Formula & Space group & Method & G-modulus [GPa] & E [GPa] \\
\hline
As$_{2}$Pd$_{2}$Pr & I4/mmm & DFT (PBEsol) & 41 & 111 \\
LiSnSe2 & P-1 & r2SCAN meta-GGA & 8 & 20 \\